First-principles data

Sc3Co2In (P4/mmm) was studied in r²SCAN, where its EFG Vzz (Co) equals 1.92 ×10²¹ V/m², its Co quadrupolar asymmetry parameter ηQ equals 0.00, its Co quadrupolar coupling constant CQ (absolute value) equals 19.5 MHz, its highest-frequency Co NQR line equals 4.19 MHz, its EFG Vzz (In) equals -7.70 ×10²¹ V/m² and its In quadrupolar asymmetry parameter ηQ equals 0.00.
TaBiBa₂O₆ (C2/m) was studied in r²SCAN, where its Ta–O nearest-neighbor distance equals 2.00 Å, its Bi–O nearest-neighbor distance equals 2.34 Å and its Ba–O nearest-neighbor distance equals 2.70 Å.